Relaxed structures from a DFT study of SiH(NMe2)3 adsorbed on fluorinated bixbyite In2O3(111), with 3.4 bridging F per nm²

They can include metastable forms and reference structures, such as a clean host or a free molecule. Learned potentials proposed many of the starting structures, and made any amorphous part.

A slab (C6F12H19In48N3O66Si), relaxed in r2SCAN+rVV10 with the first 43 atoms held:
155
Lattice="14.3236 0 0 -7.1618 12.4046 0 0 0 30" pbc="T T F"
F 4.151 0.143 5.001
F 12.12 3.526 5
F 5.206 8.733 5
F -0.077 6.39 5.285
F 1.662 9.144 5.285
F -1.592 9.274 5.285
O 3.451 6.006 5.653
O -3.689 6.41 5.653
O 0.231 12.391 5.653
O 8.844 3.03 5.839
O 5.36 3.228 5.839
O 7.274 6.145 5.839
O 10.521 0.148 5.889
O 2.026 3.216 5.889
O 8.93 9.039 5.889
In -1.907 5.341 6.19
In 3.485 8.084 6.189
In -1.586 11.382 6.19
In 3.672 1.929 6.34
In 7.034 1.99 6.258
In 10.812 2.217 6.339
In 9.079 5.097 6.258
In 5.365 5.315 6.258
In 6.994 8.256 6.339
In -0.003 8.269 6.433
In 1.715 5.209 6.535
In -3.512 8.311 6.535
In 1.789 11.287 6.535
In 0.351 2.24 6.654
In -5.401 10.977 6.654
In 5.042 11.591 6.654
O 1.878 0.639 6.799
O 12.827 1.309 6.797
O 6.772 10.455 6.797
O -0.246 4.362 7.107
O 3.502 10.012 7.106
O -3.265 10.432 7.107
O 5.278 0.785 7.202
O 11.001 4.179 7.202
O 5.2 7.438 7.201
O -1.668 7.31 7.318
O 1.661 7.307 7.317
O -0.001 10.191 7.318
O 7.337 2.219 8.338
O 5.464 4.944 8.318
O 8.724 5.178 8.337
O 3.475 2.347 8.522
O 7.46 8.204 8.529
O 10.541 1.83 8.57
O 1.931 4.891 8.706
O -3.914 8.274 8.701
O 1.965 11.649 8.733
O 0.299 2.028 8.826
O -5.566 11.141 8.824
O 5.253 11.648 8.831
In 2.066 0.871 9.13
In 12.549 1.355 9.122
In 6.879 10.18 9.129
In 5.424 1.29 9.203
In 10.493 4.025 9.208
In 5.581 7.05 9.199
In 0.009 4.15 9.303
In -3.589 10.328 9.292
In 3.559 10.306 9.323
In 7.163 4.106 9.359
In 3.819 4.226 9.439
In 1.79 6.958 9.489
In 8.903 6.962 9.459
In -2.064 7.391 9.463
In 0.281 10.503 9.515
In 8.752 1.174 9.566
O -0.288 6.257 9.786
O -1.611 9.539 9.756
O -1.914 3.4 9.921
O 1.889 9.036 9.863
O 5.201 9.029 9.895
O -3.263 12.373 9.915
O 10.841 5.91 10.121
O 3.77 6.414 10.094
O 6.874 0.094 10.177
O 5.568 3.061 10.347
O 8.895 3.263 10.399
O 7.006 6.006 10.377
O 1.67 0.988 11.273
O 12.709 0.974 11.26
O 7.184 10.471 11.274
O 0.267 3.942 11.512
O 3.319 4.096 11.452
O 9.027 7.448 11.466
O -3.918 10.197 11.465
O 3.668 10.663 11.492
O 9.09 0.754 11.664
O 1.499 6.981 11.847
O -1.885 7.625 11.784
O 0.33 10.294 11.787
In -1.792 9.691 11.923
In -0.338 6.048 11.961
In 5.392 9.38 12.048
In -1.675 3.083 12.08
In -7.122 12.4 12.134
In -3.705 12.356 12.072
In 2.076 9.139 12.167
In 10.977 0.186 12.341
In 3.512 6.072 12.282
In 10.658 6.335 12.309
In 7.194 0.045 12.416
In 1.899 2.941 12.45
In 5.195 3.214 12.42
In 8.753 9.28 12.42
In 8.963 2.949 12.476
In 7.287 6.276 12.455
O 3.865 8.111 12.668
O 6.998 2.208 12.807
O -1.999 5.069 12.762
O -1.893 11.594 12.762
O 8.975 5.039 12.89
O 5.459 5.264 12.876
O 3.659 1.853 13.006
O 10.933 2.251 12.976
O 6.947 8.307 13.011
F 0.073 1.885 13.318
F -5.524 11.426 13.309
F 5.586 11.545 13.303
F -4.104 8.149 13.625
F 2.191 4.754 13.657
F 2.748 11.393 13.947
H -0.103 7.899 13.971
H -0.615 9.597 14.185
N 1.465 9.258 14.411
C 0.063 8.818 14.542
H 9.402 1.255 14.66
N 0.584 12.296 14.737
H 2.104 7.269 14.786
H 7.802 1.995 14.953
H 5.844 0.754 15.062
H 3.341 8.507 15.071
C 8.442 1.139 15.167
C 2.284 8.277 15.173
H -1.287 11.405 15.232
H 11.415 0.021 15.305
Si 1.678 10.902 15.296
C -0.728 12.315 15.43
H -0.198 8.621 15.586
H 5.052 11.036 16.044
H 8.645 1.109 16.243
H 1.999 8.29 16.231
C 4.258 11.782 16.18
H 0.708 10.446 16.358
N 2.959 11.172 16.418
H 6.572 0.012 16.511
H 4.533 12.402 17.04
C 2.893 10.656 17.775
H 3.66 9.887 17.942
H 1.919 10.215 17.976
H 3.066 11.456 18.505

A slab (C6F12H19In48N3O66Si), relaxed in r2SCAN+rVV10 with the first 43 atoms held:
155
Lattice="14.3236 0 0 -7.1618 12.4046 0 0 0 30" pbc="T T F"
F 4.151 0.143 5.001
F 12.12 3.526 5
F 5.206 8.733 5
F -0.077 6.39 5.285
F 1.662 9.144 5.285
F -1.592 9.274 5.285
O 3.451 6.006 5.653
O -3.689 6.41 5.653
O 0.231 12.391 5.653
O 8.844 3.03 5.839
O 5.36 3.228 5.839
O 7.274 6.145 5.839
O 10.521 0.148 5.889
O 2.026 3.216 5.889
O 8.93 9.039 5.889
In -1.907 5.341 6.19
In 3.485 8.084 6.189
In -1.586 11.382 6.19
In 3.672 1.929 6.34
In 7.034 1.99 6.258
In 10.812 2.217 6.339
In 9.079 5.097 6.258
In 5.365 5.315 6.258
In 6.994 8.256 6.339
In -0.003 8.269 6.433
In 1.715 5.209 6.535
In -3.512 8.311 6.535
In 1.789 11.287 6.535
In 0.351 2.24 6.654
In -5.401 10.977 6.654
In 5.042 11.591 6.654
O 1.878 0.639 6.799
O 12.827 1.309 6.797
O 6.772 10.455 6.797
O -0.246 4.362 7.107
O 3.502 10.012 7.106
O -3.265 10.432 7.107
O 5.278 0.785 7.202
O 11.001 4.179 7.202
O 5.2 7.438 7.201
O -1.668 7.31 7.318
O 1.661 7.307 7.317
O -0.001 10.191 7.318
O 7.317 2.252 8.322
O 5.465 4.941 8.321
O 8.724 5.217 8.328
O 10.558 1.849 8.53
O 3.477 2.337 8.53
O 7.447 8.223 8.538
O 1.93 4.881 8.709
O -3.91 8.29 8.708
O 1.978 11.638 8.71
O 0.294 2.026 8.836
O -5.565 11.136 8.835
O 5.246 11.645 8.843
In 2.056 0.866 9.148
In 12.54 1.351 9.148
In 5.416 1.289 9.201
In 10.499 4.056 9.206
In 5.579 7.067 9.2
In 6.872 10.19 9.15
In -0.001 4.151 9.317
In -3.582 10.332 9.306
In 3.554 10.317 9.349
In 8.762 1.204 9.441
In 7.167 4.135 9.364
In 3.827 4.216 9.437
In 1.79 6.936 9.487
In 8.902 6.987 9.465
In -2.055 7.397 9.474
In 0.294 10.471 9.483
O -0.3 6.253 9.809
O 1.9 9.02 9.85
O -1.607 9.534 9.777
O -1.927 3.396 9.928
O 5.183 9.041 9.93
O -3.265 12.373 9.927
O 6.876 0.053 10.098
O 10.841 5.939 10.128
O 3.787 6.402 10.093
O 5.605 3.039 10.369
O 8.891 3.336 10.376
O 7.002 6.034 10.381
O 1.657 0.955 11.294
O 12.653 0.96 11.293
O 7.159 10.477 11.304
O 9.133 0.853 11.439
O 3.336 4.055 11.44
O 0.248 3.93 11.525
O 9.028 7.482 11.47
O -3.892 10.216 11.516
O 3.607 10.636 11.587
O 1.541 6.927 11.778
O -1.867 7.64 11.842
O 0.371 10.252 11.779
In -1.759 9.709 11.949
In -0.335 6.043 12.014
In -1.711 3.067 12.091
In 5.362 9.386 12.086
In -3.669 12.348 12.091
In 2.05 9.047 12.165
In 7.153 12.401 12.171
In 7.314 0.042 12.263
In 3.537 6.026 12.257
In 10.649 6.348 12.313
In 10.845 0.188 12.422
In 1.894 2.904 12.418
In 5.237 3.152 12.441
In 8.74 9.299 12.446
In 8.967 2.959 12.45
In 7.287 6.281 12.457
O 3.843 8.079 12.732
O -1.783 11.642 12.747
O -2.034 5.055 12.754
O 7.057 2.123 12.866
O 8.966 5.053 12.885
O 5.478 5.216 12.876
O 3.667 1.834 13.008
O 10.894 2.256 13.009
O 6.925 8.303 13.025
F 0.063 1.873 13.336
F -5.563 11.406 13.337
F 5.505 11.542 13.356
F 2.206 4.67 13.641
F -4.147 8.14 13.665
F 1.919 12.036 13.662
H 0.239 6.572 14.058
H -0.734 9.125 14.309
H 0.243 10.619 14.32
N 1.356 8.847 14.615
H 3.822 7.281 14.806
C 0.111 9.644 14.775
H -1.843 6.739 14.957
H 3.399 9.141 15.129
H 2.395 10.599 15.149
H 4.002 5.567 15.189
Si 0.924 7.206 15.243
C 2.423 9.538 15.394
C 3.653 6.531 15.576
H -0.145 9.78 15.831
N 2.254 6.441 15.958
C -1.751 7.107 15.981
H -2.273 8.071 16.045
H 2.303 4.346 16.178
H 4.274 6.785 16.444
N -0.355 7.212 16.365
H 2.271 9.419 16.472
H -2.273 6.398 16.633
C 2.014 5.236 16.748
H 0.964 5.15 17.019
H 2.611 5.27 17.666
C -0.173 7.588 17.755
H 0.888 7.635 18.001
H -0.625 8.565 17.973
H -0.645 6.853 18.418

A slab (C6F12H19In48N3O66Si), relaxed in r2SCAN+rVV10 with the first 43 atoms held:
155
Lattice="14.3236 0 0 -7.1618 12.4046 0 0 0 30" pbc="T T F"
F 4.151 0.143 5.001
F 12.12 3.526 5
F 5.206 8.733 5
F -0.077 6.39 5.285
F 1.662 9.144 5.285
F -1.592 9.274 5.285
O 3.451 6.006 5.653
O -3.689 6.41 5.653
O 0.231 12.391 5.653
O 8.844 3.03 5.839
O 5.36 3.228 5.839
O 7.274 6.145 5.839
O 10.521 0.148 5.889
O 2.026 3.216 5.889
O 8.93 9.039 5.889
In -1.907 5.341 6.19
In 3.485 8.084 6.189
In -1.586 11.382 6.19
In 3.672 1.929 6.34
In 7.034 1.99 6.258
In 10.812 2.217 6.339
In 9.079 5.097 6.258
In 5.365 5.315 6.258
In 6.994 8.256 6.339
In -0.003 8.269 6.433
In 1.715 5.209 6.535
In -3.512 8.311 6.535
In 1.789 11.287 6.535
In 0.351 2.24 6.654
In -5.401 10.977 6.654
In 5.042 11.591 6.654
O 1.878 0.639 6.799
O 12.827 1.309 6.797
O 6.772 10.455 6.797
O -0.246 4.362 7.107
O 3.502 10.012 7.106
O -3.265 10.432 7.107
O 5.278 0.785 7.202
O 11.001 4.179 7.202
O 5.2 7.438 7.201
O -1.668 7.31 7.318
O 1.661 7.307 7.317
O -0.001 10.191 7.318
O 7.282 2.265 8.352
O 5.456 4.969 8.368
O 8.757 5.259 8.372
O 10.527 1.848 8.533
O 3.48 2.357 8.581
O 7.479 8.216 8.588
O 1.933 4.893 8.742
O -3.894 8.264 8.746
O 1.948 11.642 8.714
O 0.281 2.007 8.829
O -5.547 11.123 8.843
O 5.241 11.65 8.829
In 2.052 0.861 9.145
In 12.522 1.351 9.123
In 6.86 10.201 9.099
In 5.407 1.315 9.211
In 10.475 4.052 9.202
In 5.614 7.085 9.196
In -0.025 4.135 9.275
In -3.561 10.325 9.3
In 3.56 10.335 9.297
In 7.164 4.163 9.377
In -2.033 7.321 9.401
In 8.739 1.199 9.453
In 3.809 4.231 9.537
In 1.776 6.936 9.472
In 0.255 10.481 9.463
In 8.939 7.007 9.594
O 1.871 9.029 9.82
O 12.358 3.398 9.918
O -0.295 6.251 9.946
O 5.174 9.047 9.94
O -1.598 9.409 9.881
O -3.251 12.363 9.943
O 6.839 0.03 10.14
O 3.799 6.451 10.108
O 10.883 5.942 10.241
O 5.559 3.091 10.427
O 8.869 3.336 10.388
O 7.078 6.095 10.436
O 7.127 10.538 11.242
O 12.61 0.937 11.282
O 1.67 0.951 11.318
O 0.258 3.759 11.379
O 9.09 0.852 11.473
O -3.882 10.229 11.538
O 3.596 10.69 11.505
O 3.293 4.205 11.639
O 9.22 7.485 11.754
O 1.596 6.979 11.882
O 0.361 10.245 11.879
In 2.102 9.126 11.993
In -1.758 9.779 11.989
In -1.718 2.993 12.059
In -0.051 5.761 12.131
In 5.346 9.469 12.086
In -3.656 12.399 12.099
In 14.293 0.034 12.16
In 3.671 6.212 12.241
In 7.302 0.03 12.333
In 8.644 9.428 12.284
In 8.922 2.889 12.448
In 10.701 6.085 12.42
O -1.783 7.704 12.445
In 10.813 0.186 12.451
In 1.856 2.895 12.457
In 5.228 3.199 12.511
In 7.322 6.305 12.509
O -1.871 4.98 12.807
O 3.816 8.228 12.829
O -1.806 11.679 12.831
O 7.013 2.109 12.927
O 8.935 4.955 12.915
O 5.509 5.286 12.943
O 10.875 2.256 13.035
O 6.939 8.359 12.982
O 3.638 1.884 13.054
F 5.493 11.493 13.337
F -0.003 1.859 13.358
H -1.592 7.747 13.416
F -5.641 11.385 13.363
F 1.262 4.657 13.639
F 1.943 11.934 13.685
F -3.655 9.139 14.367
H 0.155 9.518 14.692
H 0.529 7.198 14.784
H 8.641 7.662 14.857
H 8.543 5.892 14.988
N -3.812 6.616 14.975
H -0.773 6.047 15.072
H -2.376 5.065 15.219
N -1.325 8.093 15.184
H -1.386 10.221 15.185
H 10.277 4.559 15.305
C 9.076 6.779 15.332
C -0.367 7.006 15.386
Si -3.021 8.113 15.444
C -0.686 9.406 15.384
C 10.971 5.35 15.596
H -5.114 9.829 16.262
H -0.042 6.927 16.43
H 8.946 6.869 16.416
H -0.303 9.514 16.405
H 10.984 5.418 16.691
N -3.425 8.774 16.943
C -4.603 9.589 17.193
H -4.313 10.535 17.665
H -1.766 7.9 17.891
H 9.012 9.081 17.858
C -2.655 8.483 18.138
H -2.327 9.41 18.623
H -3.241 7.911 18.868
